crystal; symmetry; functional; result
MnB₄; Immm, No. 71; r²SCAN; "magnitude of C_Q(B) 0.947 MHz; highest pure quadrupole resonance frequency of boron 0.541 MHz"
Ga₂AgMgCa; I4̄m2, No. 119; r²SCAN; "magnitude of C_Q(Mg) 3.00 MHz; highest pure quadrupole resonance frequency of magnesium 0.899 MHz; electric field gradient (EFG) V_zz at silver nuclei -4.16 ×10²¹ V/m²; EFG asymmetry parameter η at the Ag site 0.00; electric field gradient (EFG) V_zz at gallium nuclei -4.37 ×10²¹ V/m²; EFG asymmetry parameter η at the Ga site 0.54"
TaSnBiO₆; P3̄1c, No. 163; r²SCAN; "magnitude of C_Q(O) 2.89 MHz; highest pure quadrupole resonance frequency of oxygen 0.772 MHz"
AuGdCsTe₃; Cmcm, No. 63; r2SCAN+rVV10; "magnitude of C_Q(Gd) 188 MHz; highest pure quadrupole resonance frequency of gadolinium 101 MHz"
kutnohorite CaMnC₂O₆; -; r2SCAN+U; "magnitude of C_Q(O) 7.60 MHz; highest pure quadrupole resonance frequency of oxygen 2.03 MHz"
TiK₂Se₃; C2/c, No. 15; r2SCAN+rVV10; "magnitude of C_Q(Ti) 6.36 MHz; highest pure quadrupole resonance frequency of titanium 1.28 MHz"
BaPdBi; P-6m2; r2SCAN+rVV10; "magnitude of C_Q(Pd) 95.1 MHz; highest pure quadrupole resonance frequency of palladium 28.5 MHz; electric field gradient (EFG) V_zz at bismuth nuclei -27.4 ×10²¹ V/m²; EFG asymmetry parameter η at the Bi site 0.00; magnitude of C_Q(Bi) 280 MHz; highest pure quadrupole resonance frequency of bismuth 46.6 MHz"
C₁₅H₁₁BF₂N₂; C2/c, No. 15; r2SCAN+rVV10; "magnitude of C_Q(N) 1.85 MHz; highest pure quadrupole resonance frequency of nitrogen 1.53 MHz; electric field gradient (EFG) V_zz at fluorine nuclei 14.8 ×10²¹ V/m²; EFG asymmetry parameter η at the F site 0.05"
BeCoNpP₂; I4̄m2, No. 119; r²SCAN; "magnitude of C_Q(Be) 0.141 MHz; highest pure quadrupole resonance frequency of beryllium 0.072 MHz; electric field gradient (EFG) V_zz at phosphorus nuclei 3.08 ×10²¹ V/m²; EFG asymmetry parameter η at the P site 0.65"
FeGeOS; P2₁2₁2₁, No. 19; r²SCAN; "magnitude of C_Q(S) 11.8 MHz; highest pure quadrupole resonance frequency of sulfur 5.99 MHz"
Al₂CaBa₂Ge₂; Immm, No. 71; r²SCAN; "magnitude of C_Q(Ca) 1.13 MHz; highest pure quadrupole resonance frequency of calcium 0.230 MHz; electric field gradient (EFG) V_zz at aluminum nuclei -1.85 ×10²¹ V/m²; EFG asymmetry parameter η at the Al site 0.78; magnitude of C_Q(Al) 6.55 MHz; highest pure quadrupole resonance frequency of aluminum 1.80 MHz"
Cs2Pd2ThTe4; C2/m; r2SCAN+rVV10; "magnitude of C_Q(Pd) 147 MHz; highest pure quadrupole resonance frequency of palladium 39.4 MHz; electric field gradient (EFG) V_zz at thorium nuclei 5.82 ×10²¹ V/m²; EFG asymmetry parameter η at the Th site 0.41; magnitude of C_Q(Th) 438 MHz; highest pure quadrupole resonance frequency of thorium 127 MHz"
ZrPt₂O₆; P3̄1m, No. 162; r²SCAN; "magnitude of C_Q(O) 8.48 MHz; highest pure quadrupole resonance frequency of oxygen 2.50 MHz"
LaY2AlO; P4/mmm; r²SCAN; "magnitude of C_Q(O) 0.960 MHz; highest pure quadrupole resonance frequency of oxygen 0.288 MHz"
EuSHBr; P6₃mc, No. 186; r2SCAN+rVV10; "magnitude of C_Q(H) 0.155 MHz; highest pure quadrupole resonance frequency of hydrogen 0.116 MHz; electric field gradient (EFG) V_zz at sulfur nuclei 16.3 ×10²¹ V/m²; EFG asymmetry parameter η at the S site 0.00; magnitude of C_Q(S) 27.3 MHz; highest pure quadrupole resonance frequency of sulfur 13.6 MHz"
PaMnCl₆; P3̄1m, No. 162; r2SCAN+U+rVV10; "magnitude of C_Q(Cl) 11.4 MHz; highest pure quadrupole resonance frequency of chlorine 6.15 MHz"